| compound | symmetry | functional | average volume per atom [Å³ per atom] |
|---|---|---|---|
| NaLiBa2F6 | Fm-3m | PBE | 14.2 |
| monoclinic CrPtCo$_3$CuS$_8$ | No. 8 | r2SCAN | 16.2 |